Simulation summary

4H-SiC, defect pair of P on the Si site and vanadium on the Si site, 4H polytype, charge 0, spin 1, on the quasi-cubic site of Si and the quasi-cubic site of Si, about C1 symmetry, nucleus: Si with 4 C at 1.85 to 1.90 Å, 3.04 Å from the atom with the most spin
functional: r2SCAN on HSE06 geometries
remark: the isotropic part lacks core polarization
²⁹Si Fermi contact term: -18.7 MHz
b(²⁹Si) (A∥ = a + 2b): -0.79 MHz

oxidation of the Si(OH)3-H Si-H bond by H2O2 in F⁻-containing aqueous solution, 3 additional explicit water molecules, 1 M preassociated etchant, stepwise oxidation
functional: B3LYP-D4/C-PCM
remark: this method missed its lab check
rise in G at 25 °C evaluated between the same two points as the ωB97M-V barrier: 83.5 kJ mol⁻¹

gas-phase oxidative addition Ru(CH3)Cp(CO) + CH3OH → RuH(CH3O)(CH3)Cp(CO)
functional: ωB97X-D3(BJ)
Δ‡S at 298 K and 1 bar (singlet PES, referenced to separated reactants): -185.8 J/(mol K)
ΔZPE‡ (singlet, relative to separated reactants): -0.3 kJ mol⁻¹

a-InZnO (In:Zn = 1:1), Zn atom (bonded to 4 O; to 5 O without the defect; 2.32 Å from the defect) at an O vacancy holding one H (charge +1; as H on metal; the missing O was bonded to 1 In and 3 Zn; nearest metals Zn at 2.0 Å, In at 2.2 Å, Zn at 2.3 Å, In at 3.0 Å and Zn at 3.1 Å)
functional: DFT-r2SCAN
remark: not checked against measurements; a learned potential made the glass; includes a lasting rearrangement of the glass; without the cell's charged background, about 0.2 eV higher per unit of positive charge; with the core hole its sign may differ
initial-state contribution to the Zn 1s binding energy shift from the average over Zn atoms in the defect-free film: 0.26 eV
initial-state zinc 1s core-electron binding energy minus that of the same atom without the defect: 0.46 eV

alpha-Ga2O3 (space group R-3c), N on O's site, charge +5, N relaxed off the site, like an interstitial beside a vacancy, no free-carrier scattering, 1e20 defects/cm³
functional: PBEsol (partly with r2SCAN force constants) + T-matrix and Boltzmann transport
remark: the same calculation in r2SCAN missed its lab check on dopants that give free carriers
average defect scattering rate of 1.5 THz phonons from mass contrast alone: 0.00020 ns⁻¹
average defect scattering rate of 2 THz phonons from mass contrast alone: 0.00059 ns⁻¹
average defect scattering rate of 3 THz phonons from mass contrast alone: 0.0026 ns⁻¹
average defect scattering rate of 4 THz phonons from mass contrast alone: 0.0051 ns⁻¹
average defect scattering rate of 6 THz phonons from mass contrast alone: 0.0042 ns⁻¹
average defect scattering rate of 8 THz phonons from mass contrast alone: 0.27 ns⁻¹

alpha-quartz SiO2 (space group P3221, #154), S_O-Sn_Si pair, charge +1, spin 1/2, about C1 symmetry, nucleus: S with 1 Si at 2.17 Å and 1 Sn at 2.45 Å, part of the defect and with the most spin
functional: DFT-HSE06
remark: the isotropic part lacks core polarization
³³S hfcc a_iso: 19.7 MHz
anisotropic ³³S hyperfine parameter b (A∥ = a + 2b): 83.5 MHz

Al2O3 on As-terminated GaAs(001), As dangling bond (backed by two Ga) (charge +1; 0.8 Å into the GaAs from the interface; nearest its centre are As at 0.0 Å, Ga at 2.5 Å and As at 2.5 Å) in a stack
functional: PBEsol on HSE06 geometries
remark: atoms' shifts narrowly missed their lab check; one small model of the interface
initial-state shift in the 3d binding energy of one arsenic atom caused by the defect centered 4.0 Å away: 0.20 eV
initial-state shift in the 3d binding energy of one arsenic atom caused by the defect centered 4.2 Å away: 0.19 eV
initial-state shift in the 2p binding energy of one aluminum atom caused by the defect centered 4.2 Å away: 0.25 eV
initial-state shift in the 2p binding energy of one gallium atom caused by the defect centered 4.2 Å away: 0.40 eV
initial-state shift in the 2p binding energy of one aluminum atom caused by the defect centered 4.3 Å away: 0.17 eV

a-GaZnO (Ga:Zn = 1:5), O atom (bonded to 4 Zn; 3.15 Å from the defect) at interstitial H (charge +1; as a hydroxyl; nearest metals Zn at 2.6 Å, Zn at 2.6 Å, Zn at 2.7 Å, Zn at 3.1 Å and Ga at 3.4 Å)
functional: LAK on r2SCAN geometries
remark: such values missed their lab check; a learned potential made the glass; includes a lasting rearrangement of the glass; the sign means little, as η is near 1
¹⁷O QCC (C_Q): 1.69 MHz

Zn2SnO4 (P4122) with 25% of the Sn sites occupied by Hf (3.1×10²¹ cm⁻³), periodic neutral impurities, r2SCAN lattice of the undoped host, spin-orbit coupling neglected
functional: TASK on r2SCAN geometries
remark: not checked against measurements
v_doped/v_undoped (conduction band velocity, supercell folding corrected, at the filling level for one electron per dopant): 1.03
spectral weight retained by the unfolded CB at the energy that one electron per dopant would fill it to: 89 %
proportion of conduction-band wavefunction weight on Hf sites at E_F assuming one electron per dopant: 1.8 %
fraction of the conduction band on the replaced host atom prior to doping, at the filling level for one electron per dopant: 6.4 %

COH* → CO* + H* on Si-terminated HfSi(210) (b < c < a)
functional: RPBE//rev-vdW-DF2
remark: not checked against measurements
reaction energy with each species adsorbed separately: -0.73 eV

θ-Al2O3 (space group C2/m, #12), Ga_Al-V_O pair, charge -1, spin 1/2, on the Al site with 4 O at a mean 1.77 Å and the O site with 3 Al at a mean 1.79 Å, about C1 symmetry, nucleus: O with 3 Al at 1.88 to 1.94 Å and 1 Ga at 1.99 Å, 4.54 Å from the atom with the most spin
functional: DFT-HSE06
¹⁷O Fermi contact term: -66.6 MHz
anisotropic part b of the ¹⁷O hyperfine interaction (A∥ = a_iso + 2b): -6.48 MHz
nuclear quadrupole coupling constant of ¹⁷O: -0.59 MHz
quadrupole asymmetry parameter: 0.07
site spin magnetisation (Voronoi-cell integration): 0.045 electrons
net s-electron spin within the atom's projector augmented-wave sphere: 0.007 electrons

a-InGaZnO (In:Ga:Zn = 1:4:1), Ga atom (neighbours O at 1.80, 1.84, 1.88 and 1.90 Å; nearest metal Ga at 2.87 Å; 1.88 Å from the defect) at an O vacancy (charge +2; the missing O was bonded to 2 Ga and 1 Zn; nearest metals Ga at 1.9 Å, Zn at 2.1 Å, Ga at 2.6 Å, Ga at 3.4 Å and Ga at 3.4 Å)
functional: DFT-r2SCAN
remark: such values missed their lab check; a learned potential made the glass; includes a lasting rearrangement of the glass
⁷¹Ga C_Q: 27.5 MHz
η (EFG): 0.44